Calculations on a copper-for-aluminum substitution in rhombohedral lanthanum aluminate [R-3c, No. 167] with DD-RSH-CAM (remark: this charge state isn't settled) yield a shortest Cu–O separation, defect charge -1 of 1.98 Å, an off-center distance of the Cu dopant, charge state -1 of 0.00 Å, a shortest Cu–O separation, defect charge -2 of 2.10 Å and an off-center distance of the Cu dopant, charge state -2 of 0.00 Å.